Computed values

Compound	Functional	Remark	Result
amorphous 37SnO₂-34ZnO-29SiO₂ (mol%)	r²SCAN+rVV10	a learned potential made the glass	density 4.914 g/cm³; Young's modulus 92.494 GPa; mean coordination of the cations 4.722; mean bond length 1.926 Å; formation energy -2.072 eV/atom
amorphous Hf51La37Ti12 oxide	r²SCAN+rVV10	a learned potential made the glass; this method failed its lab check; its conductivities tend to be low	Allen-Feldman thermal conductivity (100 K) 0.401 W/(m K); Allen-Feldman thermal conductivity (150 K) 0.542 W/(m K); Allen-Feldman thermal conductivity (200 K) 0.645 W/(m K); Allen-Feldman thermal conductivity (250 K) 0.717 W/(m K); Allen-Feldman thermal conductivity (400 K) 0.831 W/(m K); Allen-Feldman thermal conductivity (500 K) 0.865 W/(m K)